Calculated properties

Within ωB97M-V/SMD//B3LYP-D4, the fourth transition state in the aqueous cleavage of the B-N bond of B(NH2)2-NHB(NH2)2 (a cluster model of boron nitride) by water (helped by H3PO4) (3 further explicit waters, etchant at 1 mol/L, associative path; at this point: 3 H transfers) is found to have a WBI(B–N_leaving) of 0.67, a net atomic charge of the boron centre from intrinsic atomic orbitals of 0.81 e and a partial charge on the leaving nitrogen from intrinsic atomic orbital analysis of -0.71 e.